DFT-r2SCAN gives RhPdIn<sub>2</sub> in Fm-3m a density of 10.76 g/cm³, a mean distance to the nearest neighbour of 2.802 Å, a lattice constant a of 6.471 Å and a shortest distance from Rh to another atom of 2.802 Å.
DFT-PBEsol predicts that CaLa2MnO6 in R-3 has a density of 6.083 g/cm³, a mean distance to the nearest neighbour of 2.028 Å, a lattice constant a of 5.763 Å, a lattice constant c of 13.35 Å and a mean distance from the Ca site to its 6 nearest neighbours of 2.242 Å.
DFT-PBEsol gives AuAg<sub>2</sub>Bi<sub>4</sub> in C2/m a density of 11.64 g/cm³, a mean distance to the nearest neighbour of 2.921 Å, a lattice constant a of 13.66 Å, a lattice constant b of 4.511 Å, a lattice constant c of 6.290 Å and a β of the conventional cell of 113.2 °.
DFT-r2SCAN gives SrGa<sub>2</sub>PtO<sub>6</sub> in R-3 a density of 6.280 g/cm³, a mean distance to the nearest neighbour of 2.017 Å, a lattice constant a of 5.176 Å, a lattice constant c of 17.72 Å and a mean distance from the Ga site to its 3 nearest neighbours of 1.950 Å.
DFT-r2SCAN gives Mg2Pt4AlGa3 in Pmm2 a density of 10.61 g/cm³ and a mean distance to the nearest neighbour of 2.590 Å.
DFT-PBEsol predicts that Ca2FePbO6 in I4/m (remark: not the ground state) has a density of 6.072 g/cm³, a mean distance to the nearest neighbour of 2.007 Å, a lattice constant a of 5.455 Å, a lattice constant c of 8.072 Å and a mean distance from the Ca site to its 8 nearest neighbours of 2.574 Å.
r2SCAN+D3(BJ) predicts that ZrTaI<sub>6</sub> in P-31m (remark: doubtful: the cells may be in different spin or electronic states, so their differences needn't come from the stated change) has a density of 5.931 g/cm³, a mean distance to the nearest neighbour of 2.845 Å, a lattice constant a of 7.289 Å, a lattice constant c of 6.290 Å and a mean distance from the Ta site to its 6 nearest neighbours of 2.838 Å.
DFT-r2SCAN gives iridium monoboride (IrB) in P-6m2 a density of 15.68 g/cm³, a mean distance to the nearest neighbour of 2.211 Å, a lattice constant a of 3.033 Å, a lattice constant c of 2.700 Å and a mean distance from the Ir site to its 6 nearest neighbours of 2.211 Å. Experiment gives it a = 2.815, c = 2.823 Å (WC type).
r2SCAN+rVV10 gives Bi<sub>2</sub>AlSbTe<sub>6</sub> in Pm a density of 6.793 g/cm³, a mean distance to the nearest neighbour of 2.932 Å, a lattice constant a of 7.391 Å, a lattice constant b of 4.243 Å, a lattice constant c of 10.68 Å and a β of the conventional cell of 103.4 °.
DFT-r2SCAN gives CdZn<sub>3</sub>O<sub>4</sub> in Cm a density of 5.979 g/cm³, a mean distance to the nearest neighbour of 1.998 Å, a lattice constant a of 12.20 Å, a lattice constant b of 3.315 Å, a lattice constant c of 5.782 Å and a β of the conventional cell of 117.8 °.
DFT-r2SCAN gives lead(II) zirconate (PbZrO<sub>3</sub>) in P4mm a density of 7.856 g/cm³, a mean distance to the nearest neighbour of 2.140 Å, a lattice constant a of 4.138 Å, a lattice constant c of 4.277 Å and a mean distance from the Zr site to its 6 nearest neighbours of 2.110 Å. In the lab, PbZrO3 (Pbam) shows a density of 8.3 g/cm³.
DFT-r2SCAN gives AgCu<sub>2</sub>GaTe<sub>4</sub> in Amm2 a density of 6.141 g/cm³ and a mean distance to the nearest neighbour of 2.566 Å.
DFT-r2SCAN predicts that Zr2PbP in P63/mmc has a density of 7.992 g/cm³, a mean distance to the nearest neighbour of 2.701 Å, a lattice constant a of 3.716 Å, a lattice constant c of 14.62 Å and a mean distance from the Pb site to its 6 nearest neighbours of 3.108 Å.
DFT-PBEsol gives Mn<sub>4</sub>Co<sub>3</sub>Ni in Amm2 a density of 9.325 g/cm³, a mean distance to the nearest neighbour of 2.342 Å, a lattice constant a of 3.843 Å, a lattice constant b of 2.393 Å, a lattice constant c of 17.63 Å and a mean distance from the Mn site to its first shell of neighbours of 2.459 Å.
DFT-r2SCAN gives TiCoGa<sub>2</sub> in Cmcm a density of 7.337 g/cm³, a mean distance to the nearest neighbour of 2.390 Å, a lattice constant a of 3.966 Å, a lattice constant b of 9.105 Å, a lattice constant c of 6.173 Å and a mean distance from the Ti site to its 13 nearest neighbours of 2.865 Å.
DFT-r2SCAN gives Ag<sub>5</sub>Pt<sub>5</sub>Sn<sub>2</sub> in Pmmm a density of 14.21 g/cm³, a mean distance to the nearest neighbour of 2.836 Å, a lattice constant a of 4.138 Å, a lattice constant b of 4.145 Å, a lattice constant c of 11.93 Å and a mean distance from the Pt site to its 12 nearest neighbours of 2.855 Å.
DFT-r2SCAN gives CaPdAgSn<sub>2</sub> in F222 (F222 order) a density of 6.878 g/cm³, a mean distance to the nearest neighbour of 2.822 Å, a lattice constant a of 6.472 Å, a lattice constant b of 11.21 Å and a lattice constant c of 19.64 Å.
DFT-r2SCAN gives Ag<sub>4</sub>Ni<sub>4</sub>Bi in I4/mmm a density of 10.41 g/cm³, a mean distance to the nearest neighbour of 2.531 Å, a lattice constant a of 8.223 Å, a lattice constant c of 4.130 Å and a mean distance from the Ni site to its 12 nearest neighbours of 2.740 Å.
DFT-r2SCAN gives Sn<sub>2</sub>Hg<sub>3</sub>Se<sub>2</sub>Te<sub>3</sub> in C2/m a density of 8.255 g/cm³, a mean distance to the nearest neighbour of 2.941 Å, a lattice constant a of 14.15 Å, a lattice constant b of 4.280 Å, a lattice constant c of 10.42 Å and a β of the conventional cell of 118.4 °.
DFT-PBEsol gives LaZnGa<sub>2</sub>Al<sub>4</sub> in P4/mmm a density of 4.947 g/cm³, a mean distance to the nearest neighbour of 2.638 Å, a lattice constant a of 4.403 Å, a lattice constant c of 7.822 Å and a mean distance from the Zn site to its 8 nearest neighbours of 2.581 Å.
DFT-r2SCAN predicts that SrAu<sub>4</sub>As<sub>4</sub> in I4/m has a density of 9.379 g/cm³, a mean distance to the nearest neighbour of 2.567 Å, a lattice constant a of 9.096 Å, a lattice constant c of 5.029 Å and a mean distance from the As site to its 4 nearest neighbours of 2.578 Å.
DFT-r2SCAN gives Ni<sub>3</sub>AuInBi in P-6m2 a density of 11.67 g/cm³, a mean distance to the nearest neighbour of 2.580 Å, a lattice constant a of 4.580 Å, a lattice constant c of 5.458 Å and a mean distance from the Au site to its 11 nearest neighbours of 2.876 Å.
DFT-r2SCAN gives ReRh<sub>5</sub>Ni<sub>2</sub> in I4/mmm a density of 12.89 g/cm³, a mean distance to the nearest neighbour of 2.601 Å, a lattice constant a of 3.813 Å, a lattice constant c of 14.49 Å and a mean distance from the Re site to its 12 nearest neighbours of 2.668 Å.
DFT-r2SCAN gives Ti<sub>4</sub>RuFe<sub>3</sub> in I4/mmm (I4/mmm order with 42% unlike pairs) a density of 7.237 g/cm³, a mean distance to the nearest neighbour of 2.571 Å, a lattice constant a of 4.209 Å and a lattice constant c of 23.84 Å.